compound  space group  case  experiment  method  remark  result
Rh2NiHf3  P4/mmm, No. 123  -  -  HSEsol  -  density of states within about 0.2 eV of the Fermi level 0.503 states/eV per atom
ordered BaHf0.5Zr0.5Sb2  P2/m, No. 10  -  -  HSE06 hybrid DFT  -  density of states within about 0.2 eV of the Fermi level 0.135 states/eV per atom
MoReS4  -  nanosheet  -  rSCAN  doubtful: it includes the strain energy of another functional's geometry  formation energy -0.7 eV per atom
ordered GaSbTe2.5Se0.5  P1, No. 1  -  -  PET-OMat-S (machine-learned potential)  -  formation energy -0.2 eV per atom
HgCu2Sc3  P4/mmm, No. 123  -  -  DFT-LDA  -  density of states within about 0.2 eV of the Fermi level 0.781 states/eV per atom
Cd6S5Se  P31m, No. 157  -  -  Stillinger-Weber (force field)  -  lowest optical phonon at the zone centre (negative if imaginary) 91.74 cm⁻¹
PbHfO3  P4mm  -  -  rSCAN  -  electron effective mass 0.32 electron masses
rock-salt CdO  -  -1% biaxial strain in the (001) plane  unstrained CdO (Fm-3m): density = 8.15 g/cm³ (293 K, crystalline)  r2SCAN meta-GGA  -  density 8.263 g/cm³; mean distance to the nearest neighbour 2.329 Å; shortest distance from O to its first shell of neighbours 2.329 Å; longest distance from O to its first shell of neighbours 2.378 Å; strain normal to the (001) plane 1.052 %
AgCuAlInTe4  I-4  -  -  HSE03  -  calculated smallest direct gap 0.831 eV
LiAgAlInS4  I-4  -  -  PET-OMat-S (machine-learned potential)  -  bulk modulus 47 GPa
In8CoSc2  P4/mmm, No. 123  -  -  MACE-MPA-0 (machine-learned potential)  -  lowest optical phonon at the zone centre (negative if imaginary) 48.61 cm⁻¹
Zr3N  P6_322, No. 182  -  -  DFT-LDA  doubtful: the average over energy may be far from the value at the Fermi level itself, and can even change the other way  density of states within about 0.2 eV of the Fermi level 0.709 states/eV per atom
CuAsSe4  C2/m  +1.8% shear strain between [100] and [010]  -  PBEsol+DMFT  -  largest lasting moment of a d shell in the paramagnet 0.014 μB; largest instantaneous moment of a d shell 0.475 μB; mass enhancement of the quasiparticles 1.004
SnTi3N  Cmcm, No. 63  -  -  HSE06 hybrid DFT  -  formation energy -1.1 eV per atom
Zr2Pb2S7Se  Cm  at 4 GPa  -  GGA-PBEsol  -  density of states within about 0.4 eV of the Fermi level 0.273 states/eV per atom
BaSrSbCl  R3m  -  -  GGA-PBEsol  doubtful  mean electronic relative permittivity 7.134; long-wavelength refractive index (mean over directions) 2.671